Simulation summary

According to HSE06 on r2SCAN geometries, Ge on Si's site at the C core of the basal 30° Shockley partial in SiC (P63mc) (4H polytype, Burgers vector 1/3⟨1-100⟩, line along ⟨11-20⟩, glide plane (0001), core structure: glide set, with its core atoms paired along the line, one defect per 12.3 Å of line) (remark: not checked against measurements) has a lowest-formation-energy charge state in the dislocation core, EF at midgap of 0.00 e and a most stable charge state in the bulk with the Fermi level at mid-gap of 0.00 e. At the DD-PBE0 on r2SCAN geometries level, an interstitial W impurity in carbon-doped silicon oxide (SiCOH) with 2 CH3 per 3 Si (EF = Eg/2 above the VBM) (remark: not checked against measurements; the glass is a bond-switching model; a higher charge may be more stable; no lower charge was tried; this method may prefer other sites) shows an equilibrium charge state of 1 e. According to HSE06 on r2SCAN geometries, Si-site O at a full 60° dislocation in Si (Fd-3m) (Burgers vector 1/2⟨110⟩, line along ⟨110⟩, glide plane (111), core structure: glide set, with a 5/7 ring and its core atoms paired along the line, one defect per 15.4 Å of line) (remark: not checked against measurements) has a lowest-formation-energy charge state in the dislocation core, EF at midgap of 0.00 e, a most stable charge state in the bulk with the Fermi level at mid-gap of 0.00 e and a charge transition level ε(0/-1) in the bulk, relative to the VBM of 0.81 eV. At the HSE06 on r2SCAN geometries level, interstitial Ni at the threading screw (c-type) dislocation in AlN (P63mc) (Burgers vector [0001], line along [0001], lowest core structure found, one defect per 10.0 Å of line) (remark: not checked against measurements) shows a lowest-formation-energy charge state in the dislocation core, EF at midgap of 0.00 e, a most stable charge state in the bulk with the Fermi level at mid-gap of 1 e, a (+1/0) transition level above the bulk valence band maximum for the defect at the dislocation core of 2.37 eV, a (0/-2) transition level above the bulk valence band maximum for the defect at the dislocation core of 3.73 eV, a charge transition level ε(+2/+1) in the bulk, relative to the VBM of 1.90 eV and a charge transition level ε(+1/0) in the bulk, relative to the VBM of 3.02 eV. According to HSE06 on r2SCAN geometries, Na substituting for Cd at the Te core of a 30° Shockley partial in CdTe (F-43m) (Burgers vector 1/6⟨112⟩, line direction ⟨110⟩, glide plane (111), lowest-energy core found, one defect per 18.5 Å of line) (remark: not checked against measurements) has a most stable charge state at the dislocation core with the Fermi level 57% of the way up the gap of 1 e and an equilibrium charge state q in the bulk for EF = E_VBM + 57% of Eg of -1 e. According to HSE06 on r2SCAN geometries, B-site Ga at a perfect (undissociated) screw dislocation in BN (F-43m) (1/2⟨110⟩ Burgers vector, ⟨110⟩ line direction, most stable core configuration found, defect spacing 10.2 Å along the line) (remark: not checked against measurements) has a lowest-formation-energy charge state in the dislocation core, EF at midgap of 0.00 e, a most stable charge state in the bulk with the Fermi level at mid-gap of 0.00 e, a (0/-1) transition level above the bulk valence band maximum for the defect at the dislocation core of 4.34 eV and a (-1/-2) transition level above the bulk valence band maximum for the defect at the dislocation core of 4.43 eV. According to r²SCAN, an extra Rh atom in amorphous phosphosilicate with eight Si per P (EF = Eg/2 above the VBM) (remark: not checked against measurements; the glass is a bond-switching model) has an equilibrium charge state of 0.00 e. According to PBEsol on r2SCAN geometries, interstitial Ir in amorphous Ta3N5 (EF = Eg/2 above the VBM) (remark: not checked against measurements; a learned potential made the glass) has an equilibrium charge state of 3 e.